RbI (rubidium iodide) (Pm-3m, No. 221), at the lattice parameters of CsI | PBEsol+SOC | mean electron effective mass: 0.30 m_e; vs observed: unstrained RbI (Fm-3m): electron mass = 0.72 m_e (polaron mass, cyclotron resonance)
ordered Sn0.5Ge0.5 (P63/mmc, No. 194) | GFN1-xTB (tight binding) (remark: doubtful: it relaxed to a cell whose proportions differ from the given one's by over 8%) | shear modulus (Hill average): 31.75 GPa | Young's modulus (Hill average): 86.00 GPa | energy relative to the wurtzite structure: -170.7 meV/atom | Poisson's ratio (Hill average): 0.354 | longitudinal speed of sound in a polycrystal: 4.350 km/s | transverse speed of sound in a polycrystal: 2.065 km/s
LuAgK2Cl6 (Fm-3m, No. 225), P = 2 GPa | HSE06+D3(BJ)-ATM | calculated band gap: 5.0 eV
CoMgGeO4 (Imma, No. 74) | DFT-LDA | net magnetic moment: 0.0 μB/atom
BiLaO3 (R3c, No. 161) | DFT (PBEsol) | volume: 17 Å³/atom
MoW2Si6 (C222, No. 21), uniaxial [001] strain of -1.5%, laterally clamped | HSE06 hybrid DFT | calculated band gap: 0.3 eV
ZrSiO4 (Cmmm) | DFT (PBE) | density: 4.810 g/cm³ | mean distance to the nearest neighbour: 1.867 Å | lattice constant a: 6.413 Å | lattice constant b: 6.613 Å | lattice constant c: 2.984 Å | mean distance from the Zr site to its 6 nearest neighbours: 2.087 Å; vs observed: ZrSiO4 (zircon (high), I41/amd): density = 4.68 g/cm³
MnSnBi (Fmmm), -1.5% biaxial strain in the (010) plane | DFT (PBE) | density of states within about 0.2 eV of the Fermi level: 0.604 states/eV per atom | spin polarisation near the Fermi level: -15.86 % | largest spin moment on one atom: 3.150 μB | energy relative to the unstrained cell: 3.818 meV/atom | mean in-plane stress, positive in tension: -1.664 GPa